{"compound": "TaRuNiAl", "space_group": "P4mm, tetragonal", "method": "GGA-PBEsol", "remark": "without LO-TO splitting", "top optical phonon [cm⁻¹]": 325}
{"compound": "CdCl2-type CdBr2", "space_group": "R-3m", "system": "+4.5% uniaxial strain along [11-20]", "method": "PET-OMat-S+D3(BJ) (machine-learned potential)", "energy relative to the unstrained cell [meV/atom]": 6.165, "uniaxial stress, positive in tension [GPa]": 1.431}
{"compound": "Cu3Rh", "space_group": "Pm-3m", "method": "GGA-PBEsol", "energy of formation [eV per atom]": 0.1}
{"compound": "palladium", "system": "at p = 4 GPa", "method": "PBE+SOC", "density of states within about 0.2 eV of the Fermi level [states/eV per atom]": 2.033, "mean Fermi velocity [10⁵ m/s]": 2.864}